Simulation summary

We ran MACE-MPA-0 (machine-learned potential) on InScO<sub>3</sub> in R32, No. 155 (under an applied pressure of 6 GPa) and found that its average volume per atom is 12 Å³/atom.
When ordered Cd<sub>0.4</sub>Zn<sub>0.6</sub>S<sub>0.6</sub>Se<sub>0.4</sub> in R3m, No. 160 is calculated with MACE-MPA-0+D3(BJ) (machine-learned potential), the average volume per atom is 23 Å³/atom.